Simulation summary

At the SG4 level, a neutral Al monovacancy (VAl) (11-fold site) in Ir-Al compound Ir3Al4 (R-3m) (calculated in a cell of 28 atoms) shows a density of states within about 0.4 eV of the Fermi level of 0.413 states/eV per atom.
At the GGA-PBEsol level, a neutral Sc monovacancy (VSc) (4-fold site) in Y-Sc-Zn compound YSc2Zn (P4mm) (calculated in a cell of 32 atoms) shows a density of states within about 0.4 eV of the Fermi level of 1.358 states/eV per atom.
At the mBEEF level, La substituting for Y in Ca4Y3ScTe8 (R-3m) (1 in 6) shows a density of states within about 0.4 eV of the Fermi level of 0.502 states/eV per atom.
According to GGA-PBEsol, the Zr-Pd-Au compound ZrPd6Au2 (C2/m) has a density of states within about 0.4 eV of the Fermi level of 0.570 states/eV per atom.
According to HSE, nickel tin antimonide (Ni2SnSb) (Pmmn) has a density of states within about 0.4 eV of the Fermi level of 0.345 states/eV per atom.
At the HSE level, Ga substituting for B (6-fold site) in Ru2B3 (P63/mmc) (1 in 24) shows a density of states within about 0.4 eV of the Fermi level of 0.165 states/eV per atom.
At the r²SCAN level, a neutral Pd vacancy (12-fold site) in Pd7BiAs2 (Fmmm) (30-atom cell) shows a density of states within about 0.4 eV of the Fermi level of 0.488 states/eV per atom.
According to vdW-DF3-opt1, yttrium rhodium gallium silicide (Y3RhGa3Si2) (P31m) has a density of states within about 0.4 eV of the Fermi level of 0.330 states/eV per atom.
At the r²SCAN level, the Ca-Mg-Co-Rh compound Ca2MgCoRh (C2/c) shows a density of states within about 0.4 eV of the Fermi level of 0.581 states/eV per atom, a spin polarisation near the Fermi level of -25.78 % and a largest spin moment on one atom of 1.671 μB.
At the HSE level, Be substituting for Si (BeSi) in trinickel silicide (Pm-3m) (site fraction 1/8) shows a density of states within about 0.4 eV of the Fermi level of 0.521 states/eV per atom.
According to r²SCAN, Pt substituting for Cu (PtCu) in Ti-Co-Cu compound TiCo4Cu (F-43m) (site fraction 1/4) (remark: doubtful) has a density of states within about 0.4 eV of the Fermi level of 0.921 states/eV per atom, a spin polarisation near the Fermi level of -57.00 %, a net spin moment of the cell of 22.06 μB and a largest spin moment on one atom of 1.670 μB.
At the HSEsol level, a neutral B interstitial in MgZr3N (Pmmm) (30-atom cell) shows a density of states within about 0.4 eV of the Fermi level of 0.386 states/eV per atom.
According to GGA-PBEsol, lanthanum oxide (La3O8) (P-31m) has a density of states within about 0.4 eV of the Fermi level of 1.629 states/eV per atom.
At the GGA-PBEsol level, a neutral Zr monovacancy (VZr) (next to 8 Fe and 6 Zr) in Zr-Fe-Rh compound Zr3Fe2Rh (P4/mmm) (calculated in a cell of 24 atoms) shows a density of states within about 0.4 eV of the Fermi level of 0.688 states/eV per atom, a spin polarisation near the Fermi level of 1.26 %, a net spin moment of the cell of 0.101 μB and a largest spin moment on one atom of 0.028 μB.
According to GGA-PBEsol, Y3Ta6ON11 (Cm) (far pair) has a density of states within about 0.4 eV of the Fermi level of 0.226 states/eV per atom.
At the r²SCAN level, Co substituting for Ru (CoRu) in hafnium ruthenium silicide (Hf2RuSi2) (C2/m) (site fraction 1/6) shows a density of states within about 0.4 eV of the Fermi level of 0.465 states/eV per atom.
According to OFR2, Fe substituting for Al (FeAl) in gamma titanium aluminide (doped with 6.25% iron) has a density of states within about 0.4 eV of the Fermi level of 0.847 states/eV per atom.
According to r2SCAN+SOC, Pd2CuAs (Fm-3m) has a density of states within about 0.4 eV of the Fermi level of 0.395 states/eV per atom.
According to GGA-PBEsol, Rh substituting for Co (RhCo) in filled skutterudite SnCo4Sb12 (site fraction 1/8) has a density of states within about 0.4 eV of the Fermi level of 0.354 states/eV per atom.
At the TM level, BiLa6As3Te2 (P-1) shows a density of states within about 0.4 eV of the Fermi level of 0.386 states/eV per atom.
According to WC, Rh2Fe2SrBaP4 (C222) has a density of states within about 0.4 eV of the Fermi level of 0.470 states/eV per atom.
At the LDA+U level, Al substituting for Zn in Cu6ZnO8 (Fm-3m) (1 in 4) shows a density of states within about 0.4 eV of the Fermi level of 0.435 states/eV per atom.
According to DFT-LDA, a neutral Zr monovacancy (VZr) (4-fold site) in zirconium germanide (Zr3Ge2) (P4/mbm) (calculated in a cell of 30 atoms) has a density of states within about 0.4 eV of the Fermi level of 0.685 states/eV per atom.
According to v2-sregTM, neutral antisite Bi on the Pd sublattice (BiPd) (11-fold site) in palladium bismuth arsenide (Pd5BiAs) (P4/mmm) (calculated in a cell of 28 atoms) has a density of states within about 0.4 eV of the Fermi level of 0.528 states/eV per atom.
According to DFT-LDA, Sc substituting for Y in Y2IrAl3 (P63/mmc) (1 in 12) has a density of states within about 0.4 eV of the Fermi level of 0.631 states/eV per atom.
At the MVS level, Zn substituting for Ga in PdGaAl (I4mm) (1 in 9) shows a density of states within about 0.4 eV of the Fermi level of 0.226 states/eV per atom.
At the GGA-PBEsol level, Ta substituting for Nb (TaNb) (site 2 of 3) in Nb-Ir compound Nb5Ir7 (Pmm2) (doped with 10% tantalum) shows a density of states within about 0.4 eV of the Fermi level of 0.796 states/eV per atom.
At the vdW-DF2 level, strontium tantalum oxide (Sr3Ta4O12) (Im-3) (remark: doubtful) shows a density of states within about 0.4 eV of the Fermi level of 0.169 states/eV per atom.
According to GGA-PBEsol, neutral antisite P on the Ga sublattice (PGa) in GaInB2P4 (Amm2) (calculated in a cell of 32 atoms) has a density of states within about 0.4 eV of the Fermi level of 0.156 states/eV per atom.
At the r²SCAN level, a neutral Au monovacancy (VAu) in Pt-Pd-Au-Bi compound PtPdAuBi (F-43m) (calculated in a cell of 32 atoms) shows a density of states within about 0.4 eV of the Fermi level of 0.386 states/eV per atom.
At the GAM level, Se substituting for P (SeP) in barium indium phosphide (BaInP) (Pnma) (site fraction 1/8) shows a density of states within about 0.4 eV of the Fermi level of 0.285 states/eV per atom.
At the r2SCAN+D3(BJ) level, a neutral S monovacancy (VS) (next to 1 Ta and 2 Ti) in titanium tin tantalum sulfide (TiSnTaS6) (Cm) (calculated in a cell of 27 atoms) shows a density of states within about 0.4 eV of the Fermi level of 0.370 states/eV per atom.